Computed values

Formula & Space group & Theory & Result \\
\hline
hexagonal magnesium gallium germanide Mg$_{3}$Ga$_{4}$Ge$_{2}$ & P$\bar{6}$2m & r²SCAN & color coordinate L* 86; a* value -2; b* (CIELAB color) -2; chroma C* 3 \\
monoclinic C$_{16}$H$_{13}$N$_{3}$O & Pc & r2SCAN+rVV10 & energy offset between the first and second valence bands 0.00 eV \\
triclinic C$_{28}$H$_{22}$Cl$_{4}$N$_{2}$Pt & P$\bar{1}$ & r2SCAN+rVV10 & conduction-band density-of-states effective mass 12 m0; effective density of states at the conduction band edge at room temperature 1.1e+21 cm^-3; E$_{CB2}$ − E$_{CB1}$ 0.53 eV; m$_{h}$* 4.9 m0; effective hole mass for density of states calculations 5.2 m0; effective density of states in the valence band at room temperature 3e+20 cm^-3 \\
tetragonal strontium copper phosphide Sr$_{2}$Cu$_{6}$P$_{5}$ & I4/mmm & r²SCAN & absorptive part of the interband relative permittivity at 3 eV 12; absorptive part of the interband relative permittivity at 5 eV 7.9 \\
cubic CaTeF$_{6}$ & Fm$\bar{3}$m & r²SCAN & electronic band gap at the r2SCAN level without SOC 4.87 eV \\
orthorhombic Ca$_{2}$Pt$_{6}$GeAs & Pmmn & r²SCAN & calcium 3d density of states at the Fermi energy per eV per calcium atom 0.17; platinum 5d density of states at the Fermi energy per eV per platinum atom 0.38; germanium 4s density of states at the Fermi energy per eV per germanium atom 0.028; germanium 4p density of states at the Fermi energy per eV per germanium atom 0.45; arsenic 4s density of states at the Fermi energy per eV per arsenic atom 0.054; arsenic 4p density of states at the Fermi energy per eV per arsenic atom 0.49 \\
YSc3Ag4 & P4/mmm & r²SCAN & first-neighbor distance r(Sc–Ag) 2.93 Å; first-neighbor distance r(Y–Ag) 3.15 Å \\
tetragonal scandium zirconium arsenide ScZrAs & P4/nmm & r²SCAN & unscreened Drude plasma frequency ħω_p 3.58 eV; minimum unscreened plasma energy over polarizations 2.13 eV; energy of the lowest plasmon mode 17.37 eV; percentage of solar radiation absorbed by an opaque slab 50 %; daylight transmission at 10 nm thickness 37 %; bandwidth of hyperbolic dispersion 0.00 eV \\